{"compound": "americium(III) oxybromide", "system": "2D slab, +2.25% in-plane biaxial strain", "method": "LDA+U+SOC", "magnetic moment per atom [Bohr magnetons per atom]": 1.87}
{"compound": "α-elemental tin", "system": "strained +4.5% in shear between [001] and [110]", "method": "HSE06", "near-Fermi-level density of states (DOS, window half-width ≈ 0.2 eV) [states/eV per atom]": 0.019}
{"compound": "InSbSTe₂", "space_group": "No. 8", "system": "constrained to the BiSbSTe₂ lattice", "method": "GGA-PBEsol", "near-Fermi-level density of states (DOS, window half-width ≈ 0.2 eV) [states/eV per atom]": 0.505}
{"compound": "Mn₂IrRh₂PtAl₂", "space_group": "No. 115", "system": "P-4m2-ordered, unlike-pair fraction 33%", "method": "r²SCAN", "unit cell dimension a [Å]": 4.273, "c-axis length [Å]": 6.058, "density [g/cm3]": 11.37, "mean nearest-neighbour distance [Å]": 2.608}